* reaction SiH3N(CH3)2* → N(CH3)2* + SiH3* on Si-terminated PtSi(011) (axes b < a < c) precovered with 3.8 CH2CHCH2 per nm², periodic surface cell of 1.58 square nanometres: r²SCAN+rVV10//rev-vdW-DF2 (remark: the same calculation in rev-vdW-DF2 missed its lab check on clean surfaces' barriers) E_TS − E_IS, with the adsorbed reactant as initial state 0.26 eV
* α-Al2O3, C–Ca complex (CAl–CaAl), charge +1, spin 1/2, about C1 symmetry, nucleus: Al with 6 O at 1.83 to 1.97 Å, 1.83 Å from the atom with the most spin: HSE06 (remark: a lower, rearranged state exists; the isotropic part lacks core polarization) smallest-magnitude principal value of the ²⁷Al hyperfine tensor -24.6 MHz, intermediate-magnitude principal value of the ²⁷Al hyperfine tensor -27.2 MHz, principal ²⁷Al hyperfine coupling of largest magnitude -27.5 MHz
* a-In-Zn-O (cation ratio In:Zn = 1:1), O atom (bonded to 1 In and 3 Zn; 3.65 Å from the defect) at interstitial H (charge -1; as H on metal; nearest metals Zn at 1.7 Å, Zn at 1.7 Å, Zn at 2.1 Å, In at 3.4 Å and Zn at 3.5 Å): r2SCAN (remark: such values missed their lab check; a learned potential made the glass; usually not the lowest form at this charge; includes a lasting rearrangement of the glass) ¹⁷O quadrupole coupling constant (C_Q) 1.70 MHz, electric field gradient asymmetry parameter 0.77
* a-InGaZnO (In:Ga:Zn = 2:1:3), O atom (neighbours Zn at 1.98 Å (which has 4 O), Zn at 2.00 Å (5 O), Zn at 2.08 Å (4 O), In at 2.18 Å (5 O); 2.71 Å from the defect) at an O vacancy (charge +2; the missing O was bonded to 2 In and 1 Zn; nearest metals Zn at 2.3 Å, In at 2.3 Å, In at 2.8 Å, In at 3.1 Å and In at 3.2 Å): r²SCAN with half a core hole (remark: such values missed their lab check; a learned potential made the glass) ΔE_onset (O K-edge XAS, relative to the same atom without the defect) -0.43 eV, O K-edge XAS centroid shift vs. the same atom in the defect-free structure 0.06 eV